First-principles data

* C19H17Cl2PPd [P-1]: r2SCAN+rVV10 electron mass (at 4° from [111]) 4.7 m_e, electron mass (at 3° from [11−1]) 5.2 m_e
* Fr2SeBr6 [Fm-3m]: r2SCAN+rVV10 electron effective mass 0.45 electron masses